Simulation summary

Within r2SCAN meta-GGA, the (001) surface plane of AlOF (space group Pnma, no. 62) is found to have a specific surface energy of 1.30 J m-2. The (10-1) surface plane of VAs2 (space group C2/m, no. 12) was studied in r2SCAN meta-GGA, where its specific surface energy equals 0.97 J m-2. Within r²SCAN+rVV10, the (101) surface plane of Cu3SiTe4 (space group I-42m, no. 121) is found to have a specific surface energy of 0.55 J m-2. The (20-21) surface of Nb2CP (space group P63/mmc) was studied in r2SCAN meta-GGA, where its specific surface energy equals 2.06 J m-2. Within r2SCAN meta-GGA, the (110) surface plane of zircon-type HfSiO4 is found to have a specific surface energy of 1.51 J m-2. The (001) surface plane of Pt6Cu5Ge (space group Cmmm, no. 65) was studied in r2SCAN meta-GGA, where its specific surface energy equals 1.79 J m-2. The (010) surface plane of Ti3SnO8 (space group P2, no. 3) was studied in r2SCAN meta-GGA, where its specific surface energy equals 1.33 J m-2. The (0001) surface plane of Hf2GaC (space group P63/mmc, no. 194) was studied in r2SCAN meta-GGA, where its specific surface energy equals 2.20 J m-2. Within r2SCAN meta-GGA, the (111) surface plane of Heusler Fe2TiGa is found to have a specific surface energy of 1.91 J m-2. The (101) surface plane of LiNi4Cd8 (space group I4/mmm, no. 139) (nonmagnetic calculation) was studied in r2SCAN meta-GGA, where its specific surface energy equals 1.04 J m-2. The (001) surface plane of NaCdAlF6 (space group Pnma, no. 62) was studied in r2SCAN meta-GGA, where its specific surface energy equals 0.58 J m-2. The (201) surface plane of MnFeGa (space group Pnma, no. 62) was studied in r2SCAN meta-GGA, where its specific surface energy equals 1.69 J m-2. The (10-13) surface plane of TbAl2Ge2 (space group P-3m1, no. 164) was studied in r2SCAN meta-GGA, where its specific surface energy equals 0.77 J m-2. The (110) surface plane of La3AlO6 (space group Cmc21, no. 36) was studied in r2SCAN meta-GGA, where its specific surface energy equals 0.89 J m-2. The (10-17) surface plane of Ca3Lu4O9 (space group R32, no. 155) was studied in r2SCAN meta-GGA, where its specific surface energy equals 1.22 J m-2. The (001) surface plane of Ti3ZnB4 (space group Pmmm, no. 47) was studied in r2SCAN meta-GGA, where its specific surface energy equals 2.10 J m-2. Within r2SCAN meta-GGA, the (11-23) surface plane of La2MgNi16 (space group R3m, no. 160) is found to have a specific surface energy of 1.81 J m-2. The (210) surface plane of cubic Bi2Sn2O7 was studied in r2SCAN meta-GGA (remark: may be polar), where its specific surface energy equals 1.24 J m-2. Within r2SCAN meta-GGA, the (0001) surface plane of Zr10Ga3Sb3 (space group P-62m, no. 189) is found to have a specific surface energy of 1.51 J m-2. The (111) surface plane of GaAl2N3 (space group Cm, no. 8) was studied in r²SCAN+rVV10, where its specific surface energy equals 2.44 J m-2. Within r2SCAN meta-GGA, the (015) surface of Pt2Mo-type VNi2 (space group Immm) (no spin) is found to have a specific surface energy of 2.99 J m-2. Within r2SCAN meta-GGA, the (02-27) surface plane of Y4Mg3O9 (space group R32, no. 155) is found to have a specific surface energy of 1.13 J m-2. The (010) surface plane of BaMg5Tl2 (space group Immm, no. 71) was studied in r2SCAN meta-GGA, where its specific surface energy equals 0.62 J m-2. The (010) surface plane of Hf2Ti3BN4 (space group C2/m, no. 12) was studied in r2SCAN meta-GGA, where its specific surface energy equals 1.65 J m-2. Within r2SCAN meta-GGA, the (201) surface plane of CaAuGa (space group Pnma, no. 62) is found to have a specific surface energy of 0.92 J m-2. The (110) surface plane of Mg3Sn2O7 (space group Cmc21, no. 36) was studied in r2SCAN meta-GGA, where its specific surface energy equals 1.67 J m-2. The (221) surface plane of L21 ScCu2Al was studied in r2SCAN meta-GGA, where its specific surface energy equals 1.67 J m-2. The (101) surface of Zr2Nb2C3 (space group C2/m) was studied in r2SCAN meta-GGA, where its specific surface energy equals 2.14 J m-2. The (111) surface plane of HfCuSiAs (space group P4/nmm, no. 129) was studied in r2SCAN meta-GGA, where its specific surface energy equals 1.52 J m-2. Within r2SCAN meta-GGA, the (130) surface plane of Ti4N (space group Cmmm, no. 65) is found to have a specific surface energy of 2.11 J m-2. The (10-10) surface of BaSrPb6 (space group P3m1) was studied in r2SCAN meta-GGA, where its specific surface energy equals 0.43 J m-2. Within r2SCAN meta-GGA, the (011) surface plane of CaCu6Ge2 (space group Cmcm, no. 63) is found to have a specific surface energy of 1.14 J m-2.